Simulation summary

Formula; Symmetry; Theory; Result
HfTaB4; Immm, no. 71; r2SCAN; bulk modulus 286 GPa
Y2MgAl3; P63/mmc, no. 194; r2SCAN; "elastic constant (C11) 144 GPa; elastic constant (C12) 32.2 GPa; elastic constant (C13) 43.4 GPa; elastic constant (C33) 119 GPa; elastic constant (C44) 51.6 GPa"